Simulation summary

| crystal | case | theory | remark | result |
|---|---|---|---|---|
| bare Cu(111) surface | inhibitor layer of p-toluidine (bound by toluidine → C7H8N* + ½ H2), cell footprint 1.48 nm² | rev-vdW-DF2//r2SCAN+rVV10 | r2SCAN+rVV10 missed its lab check on layers' densities and losses | saturation coverage (until sites run out or further molecules gain over 0.5 eV less than the first) 4.7 molecules per nm² |
| V_O in a-In-Ga-Zn-O (In:Ga:Zn = 4:2:3) | number of atoms: 168, sample index: 1 | HSE06 (relaxed in HSE06) + transition-state theory with r2SCAN prefactors | a learned potential made the glass; not checked against measurements | log10 of the defect's diffusivity in cm²/s (charge +2, at 100 °C) -21.4; log10 of the defect's diffusivity in cm²/s (charge +2, at 200 °C) -16.9; log10 of the defect's diffusivity in cm²/s (charge +2, at 300 °C) -14.1; log10 of the defect's diffusivity in cm²/s (charge +2, at 400 °C) -12.1 |